crystal & symmetry & system & functional & remark & result \\
\hline
AlN & - & Se$_{N}$, defect charge -1, conc. 1E20 cm-3, w/o free-carrier scattering, directional avg. & PBEsol (partly with r2SCAN force constants) + T-matrix and Boltzmann transport & the same calculation in r2SCAN missed its lab check on dopants that give free carriers; the defect's scattering is probably a little low & lattice thermal conductivity κ$_L$ at 300 K including only the force-constant perturbation of the defect 151 W/m-K \\
Si & - & B$_{Si}$, charge state -1, free-carrier scattering neglected, defect concentration 1 × 10²⁰ cm⁻³ & r2SCAN + T-matrix and Boltzmann transport & this method missed its lab check on dopants that give free carriers & κ$_{lat}$ at 300 K with boundary scattering (L = 20 nm) 15.2 W/m-K; κ$_{lat}$ at 300 K with boundary scattering (L = 100 nm) 34.0 W/m-K; κ$_{lat}$ at 300 K with boundary scattering (L = 1000 nm) 66.6 W/m-K \\
4H-SiC & - & Y$_{C}$, off-center Y_C at the k site of the 4H polytype, q = +2, 1 unpaired electron, 1×10²⁰ defects cm⁻³, without phonon-carrier scattering, isotropic average & PBEsol (partly with r2SCAN force constants) + T-matrix and Boltzmann transport & the same calculation in r2SCAN missed its lab check on dopants that give free carriers; leaves out scattering by the defect's spin or reorientation; from a small supercell, whose images affect the defect strongly & κ$_{lat}$ at 300 K with the defects modeled as pure mass disorder 171 W/m-K \\
wurtzite GaN & P63mc & Hf on Ga's site, charge +1, no free-carrier scattering, 1e20 defects/cm³, averaged over directions & r2SCAN + T-matrix and Boltzmann transport & this method missed its lab check on dopants that give free carriers; the defect's scattering is probably a little low & lattice thermal conductivity κ$_L$ at 300 K including only the force-constant perturbation of the defect 175 W/m-K \\
GaInZnO$_4$ & R3m & P$_{Ga}$, ordered approximant, +2 charged defect, excl. free-carrier scattering, directional avg. & HSE06 (partly with r2SCAN force constants) + T-matrix and Boltzmann transport & the same calculation in r2SCAN missed its lab check on dopants that give free carriers; the defect's scattering is probably a little low; the real, disordered material conducts heat much less well & κ$_L$ at 300 K with 1 × 10¹⁷ defects/cm³ 25.4 W/m-K; lattice component of the thermal conductivity at 300 K with 1 × 10¹⁸ defects per cm³ 25.3 W/m-K; lattice thermal conductivity κ$_l$ (300 K, 1e19 defects/cm³) 24.8 W/m-K; lattice contribution to the thermal conductivity at 300 K with 1 × 10²⁰ defects per cm³ 21.3 W/m-K; lattice part of the thermal conductivity at 300 K with 1 × 10²¹ defects per cm³ 12.7 W/m-K \\
β-Si3N4 & P63/m & P on N's site, 6h N site, charge +1, 1 unpaired electron, no free-carrier scattering, averaged over directions & r2SCAN + T-matrix and Boltzmann transport & this method missed its lab check on dopants that give free carriers; the defect's scattering is probably a little low; leaves out scattering by the defect's spin or reorientation; rough, as it's largely extrapolated to long waves; this method makes the pure crystal's conductivity far too high & lattice part of the thermal conductivity at 300 K with 1 × 10²¹ defects per cm³ 27.5 W/m-K \\
MgO & - & H$_{O}$, charge state +1, free-carrier scattering neglected, defect concentration 1 × 10²⁰ cm⁻³ & HSE06 (partly with r2SCAN force constants) + T-matrix and Boltzmann transport & the same calculation in r2SCAN missed its lab check on dopants that give free carriers; the defect's scattering is probably a little low & κ$_{lat}$ at 300 K with boundary scattering (L = 20 nm) 18.2 W/m-K; κ$_{lat}$ at 300 K with boundary scattering (L = 100 nm) 29.6 W/m-K; κ$_{lat}$ at 300 K with boundary scattering (L = 1000 nm) 40.5 W/m-K \\
zinc-blende BN & - & La$_{B}$, charge state 0, 1×10²⁰ defects per cm³ & PBEsol (partly with r2SCAN force constants) + T-matrix and Boltzmann transport & the same calculation in r2SCAN missed its lab check; from a small supercell, whose images affect the defect strongly & κ$_{lat}$ at 300 K with boundary scattering (L = 20 nm) 53.8 W/m-K; κ$_{lat}$ at 300 K with boundary scattering (L = 100 nm) 122 W/m-K; κ$_{lat}$ at 300 K with boundary scattering (L = 1000 nm) 191 W/m-K \\
beta-Ga2O3 & C2/m & Be on Ga's site, tetrahedral Ga site, charge -1, no free-carrier scattering, 1e20 defects/cm³, averaged over directions & HSE06 (partly with r2SCAN force constants) + T-matrix and Boltzmann transport & the same calculation in r2SCAN missed its lab check on dopants that give free carriers; the change in the bonds probably reaches beyond the atoms calculated & κ$_{lat}$ at 300 K with the defects modeled as pure mass disorder 15.6 W/m-K \\
InP & - & Cl$_{P}$, charge state +2, free-carrier scattering neglected, defect concentration 1 × 10²⁰ cm⁻³ & r2SCAN + T-matrix and Boltzmann transport & this method missed its lab check on dopants that give free carriers; the defect's scattering is probably a little low & lattice thermal conductivity κ$_L$ at 300 K including only the force-constant perturbation of the defect 20.4 W/m-K \\
C & Fd-3m & Al on C's site, charge +1, 2 unpaired electrons, no free-carrier scattering & HSE06 (partly with r2SCAN force constants) + T-matrix and Boltzmann transport & the same calculation in r2SCAN missed its lab check on dopants that give free carriers; leaves out scattering by the defect's spin or reorientation; rough, as its spin state depends on the k-points & κ$_L$ at 300 K with 1 × 10¹⁷ defects/cm³ 2590 W/m-K; lattice component of the thermal conductivity at 300 K with 1 × 10¹⁸ defects per cm³ 2410 W/m-K; lattice thermal conductivity κ$_l$ (300 K, 1e19 defects/cm³) 1660 W/m-K; lattice contribution to the thermal conductivity at 300 K with 1 × 10²⁰ defects per cm³ 702 W/m-K; lattice part of the thermal conductivity at 300 K with 1 × 10²¹ defects per cm³ 252 W/m-K \\
zinc-blende GeSi & F-43m & Au on Si's site, ordered model, charge -1, no free-carrier scattering & r2SCAN + T-matrix and Boltzmann transport & this method missed its lab check on dopants that give free carriers; rough, as it's largely extrapolated to long waves; rough, as its electronic state depends on the k-points; the real, disordered material conducts heat much less well; sensitive to a small gap between the defect's levels & lattice part of the thermal conductivity at 300 K with 1 × 10²¹ defects per cm³ 7.86 W/m-K \\